{"compound": "NbMoO4 (niobium molybdenum oxide)", "space_group": "#13", "system": "(110) surface", "method": "DFT (r2SCAN)", "surface energy [J/m²]": 1.47}
{"compound": "V2MnB2 (vanadium manganese boride)", "space_group": "#127", "system": "(211) surface, NSP calculation", "method": "DFT (r2SCAN)", "surface energy [J/m²]": 3.63}
{"compound": "RbPd2As2 (rubidium palladium arsenide)", "space_group": "#12", "system": "(001) surface", "method": "DFT (r2SCAN)", "surface energy [J/m²]": 0.32}
{"compound": "Mg5SnV12O36", "space_group": "C2/m", "system": "(20-1) surface", "method": "DFT (r2SCAN)", "surface energy [J/m²]": 0.67}
{"compound": "InPb2Te2Br(021)", "space_group": "#63", "method": "r²SCAN+rVV10", "surface energy [J/m²]": 0.30}
{"compound": "ZrZn12PbBa12S28(231)", "space_group": "#87", "method": "DFT (r2SCAN)", "surface energy [J/m²]": 0.48}
{"compound": "Sn2In3ScHg2S12(001)", "space_group": "#44", "method": "r²SCAN+rVV10", "surface energy [J/m²]": 0.41}
{"compound": "Ca3Ag2Al7", "space_group": "R-3m", "system": "(02-21) surface", "method": "DFT (r2SCAN)", "surface energy [J/m²]": 0.98}
{"compound": "BaTcO3 (barium technetium oxide)", "space_group": "#194", "system": "(11-20) surface", "method": "DFT (r2SCAN)", "surface energy [J/m²]": 1.25}
{"compound": "MgZr2N3 (magnesium zirconium nitride)", "space_group": "#139", "system": "(110) surface", "method": "DFT (r2SCAN)", "surface energy [J/m²]": 1.43}
{"compound": "Ni2ZnGe3 (nickel zinc germanide)", "space_group": "#115", "system": "(201) surface, NSP calculation", "method": "DFT (r2SCAN)", "surface energy [J/m²]": 1.12}
{"compound": "Ba7Nb2O12 (barium niobium oxide)", "space_group": "#13", "system": "(11-1) surface", "method": "DFT (r2SCAN)", "surface energy [J/m²]": 0.74}